DFT results

Calculations on C on N's site in wurtsalt ZnZrN2 (space group P3m1) (site 1c at 2/3 1/3 0.19) with HSE06 yield a trap level Et − Ev (1+/0) of 0.27 eV, a trap depth Ec − Et (1+/0) of 2.94 eV, a trap level Et − Ev (0/1-) of 0.59 eV and a trap depth Ec − Et (0/1-) of 2.62 eV. With r²SCAN with HSE06 band edges, we obtain for Na₂Cu₂ZrS₄ (space group #12) (remark: only lower bounds) a p-type limit of EF − EV of -0.51 eV and an n-type pinning energy below the conduction band minimum of -0.01 eV. Calculations on the γ-Ni₃₁Si₁₂ (10-10) surface (top layer Ni, then Ni₂Si) with r²SCAN yield a directionally averaged tensile surface stress of 2.8 N/m. With r²SCAN with HSE06 band edges, we obtain for Dy on the Ge site in GeSiS₄ (space group #82) (at the defect's most favorable μ limit) (remark: further charges may be stable) a formation energy at the VBM for charge state +3 of -0.14 eV, a formation energy at the VBM for charge state +2 of 1.11 eV, a formation energy at the VBM for charge state +1 of 2.02 eV, a formation energy at the VBM for charge state 0 of 2.70 eV and a formation energy at the VBM for charge state -1 of 3.61 eV.